| crystal | space group | case | functional | result |
|---|---|---|---|---|
| Al4CdMnO8 | F-43m | - | hybrid DFT (HSE06) | polycrystalline transverse sound velocity 4.111 km s⁻¹; θ_D^el 632.5 K |
| Al2Ga5N8Sc | Cm | Fe replacing Ga (Fe_{Ga}) (site 5 of 5), on 1 of 10 sublattice sites | r2SCAN+rVV10 | theoretical largest gap near E_F 1.582 eV; theoretical occupied-unoccupied gap 1.582 eV |
| Ag2Mg3Y3Zn | P31m | neutral Zn antisite on the Ag site (Zn_{Ag}), supercell of 27 atoms | DFT (r2SCAN) | density of states N(E) averaged over approximately E_F ± 0.4 eV 0.714 states/eV per atom |
| SrSn2Ge2 | - | (11-20) film, about 10 Å thick (on the ordered crystal's own axes), with Al for the outermost Sn | hybrid DFT (HSE06) | workfunction 3.31 eV |